First-principles data

Task: estimate the DFT (r2SCAN) result for BaNi₅Ge₃ [Cmcm].
Answer: mean Bader basin volume (Ba) 23.7 Å³, mean Bader basin volume (Ni) 13.3 Å³ and mean Bader basin volume (Ge) 16.5 Å³

Q: What does r2SCAN+U give for Zn₃Ni₂Mn₄O₁₂ [C2/c]?
A: The mean Bader charge (Zn) is 1.35 e, the mean Bader charge (Ni) is 1.32 e, the mean Bader charge (Mn) is 1.92 e and the mean Bader charge (O) is -1.20 e.